{"compound": "a-Si44C28N28 (mass density 2.379 g cm⁻³)", "method": "r²SCAN with HSE06's shift", "remark": "a learned potential made the glass; this method failed a lab check: refractive index", "optical constant n at 633 nm": 2.421}
{"compound": "amorphous 31.5In2O3-26Ga2O3-42.5ZnO (mol%)", "method": "r²SCAN with HSE06's shift", "remark": "a learned potential made the glass", "optical constant n at 633 nm": 2.020}
{"compound": "amorphous Zn46Ga30In24 oxide", "method": "r²SCAN with HSE06's shift", "remark": "a learned potential made the glass", "optical constant n at 633 nm": 2.037}
{"compound": "amorphous 57.5In2O3–18.9SiO2–15.7SnO2–7.9HfO2 (mol%)", "method": "r²SCAN with HSE06's shift", "remark": "a learned potential made the glass", "optical constant n at 633 nm": 2.027}
{"compound": "amorphous In80Al11Sn9 oxide", "method": "r²SCAN with HSE06's shift", "remark": "a learned potential made the glass", "optical constant n at 633 nm": 2.072}
{"compound": "amorphous 44.3SnO2–19.8In2O3–35.9ZrO2 (mol%)", "method": "r²SCAN with HSE06's shift", "remark": "a learned potential made the glass", "optical constant n at 633 nm": 2.101}
{"compound": "amorphous 51.8SnO2-17.6In2O3-30.6ZnO (mol%)", "method": "r²SCAN with HSE06's shift", "remark": "a learned potential made the glass", "optical constant n at 633 nm": 2.091}
{"compound": "a-Si95C5 (mass density 2.326 g cm⁻³)", "method": "r²SCAN with HSE06's shift", "remark": "a learned potential made the glass; this method failed a lab check: refractive index", "optical constant n at 633 nm": 4.326}
{"compound": "amorphous 40SnO2–37ZnO–23MgO (mol%)", "method": "r²SCAN with HSE06's shift", "remark": "a learned potential made the glass", "optical constant n at 633 nm": 2.000}
{"compound": "amorphous 34.2In2O3–40.3ZnO–25.5SiO2 (mol%)", "method": "r²SCAN with HSE06's shift", "remark": "a learned potential made the glass", "optical constant n at 633 nm": 1.960}
{"compound": "amorphous In64Ga23Hf13 oxide", "method": "r²SCAN with HSE06's shift", "remark": "a learned potential made the glass", "optical constant n at 633 nm": 2.060}
{"compound": "a-B34Si31N19C16 (mass density 2.394 g cm⁻³)", "method": "r²SCAN with HSE06's shift", "remark": "a learned potential made the glass; this method failed a lab check: refractive index", "optical constant n at 633 nm": 3.050}
{"compound": "amorphous 49.3In2O3–37.3HfO2–13.4SiO2 (mol%)", "method": "r²SCAN with HSE06's shift", "remark": "a learned potential made the glass", "optical constant n at 633 nm": 2.027}
{"compound": "a-Si59C21N20 (mass density 2.661 g cm⁻³)", "method": "r²SCAN with HSE06's shift", "remark": "a learned potential made the glass; this method failed a lab check: refractive index", "optical constant n at 633 nm": 3.236}
{"compound": "amorphous 57.4In2O3–16.5Ga2O3–13.9MgO–12.2ZnO (mol%)", "method": "r²SCAN with HSE06's shift", "remark": "a learned potential made the glass", "optical constant n at 633 nm": 2.068}
{"compound": "amorphous In70Zn30 oxide", "method": "r²SCAN with HSE06's shift", "remark": "a learned potential made the glass", "optical constant n at 633 nm": 2.178}
{"compound": "a-Si40C36H24 (mass density 2.502 g cm⁻³)", "method": "r²SCAN with HSE06's shift", "remark": "a learned potential made the glass; this method failed a lab check: refractive index", "optical constant n at 633 nm": 2.536}
{"compound": "amorphous 66.7SnO2-24.7In2O3-8.7Ga2O3 (mol%)", "method": "r²SCAN with HSE06's shift", "remark": "a learned potential made the glass", "optical constant n at 633 nm": 2.076}
{"compound": "amorphous Ga60Sn40 oxide", "method": "r²SCAN with HSE06's shift", "remark": "a learned potential made the glass", "optical constant n at 633 nm": 1.988}
{"compound": "amorphous 50.4In2O3-31.6ZnO-18SnO2 (mol%)", "method": "r²SCAN with HSE06's shift", "remark": "a learned potential made the glass", "optical constant n at 633 nm": 2.148}
{"compound": "amorphous 42.6In2O3–33.8GeO2–19.1MgO–4.4Al2O3 (mol%)", "method": "r²SCAN with HSE06's shift", "remark": "a learned potential made the glass", "optical constant n at 633 nm": 1.959}
{"compound": "amorphous 66.7SiO2–22.7La2O3–10.7Al2O3 (mol%)", "method": "r²SCAN with HSE06's shift", "remark": "a learned potential made the glass", "optical constant n at 633 nm": 1.719}
{"compound": "amorphous In63Si26Al11 oxide", "method": "r²SCAN with HSE06's shift", "remark": "a learned potential made the glass", "optical constant n at 633 nm": 1.894}
{"compound": "amorphous 39.7In2O3–41.3ZrO2–19Ga2O3 (mol%)", "method": "r²SCAN with HSE06's shift", "remark": "a learned potential made the glass", "optical constant n at 633 nm": 2.063}